Calculated properties

formula, system, functional, remark, ECoN(Zr), maximum zirconium offset with respect to its site in the ideal structure [Å], maximum oxygen offset with respect to its site in the ideal structure [Å]
RP-phase Sr₅Zr₄O₁₃, "stress-free, space group Cmc21", r²SCAN+rVV10, not checked against measurements, 6, 0.11, 0.48
RP-phase Ba₄Zr₃O₁₀, "(001)-oriented film, biaxial strain +2%, space group Cmce (No. 64)", r²SCAN+rVV10, not checked against measurements, 6, 0.06, 0.10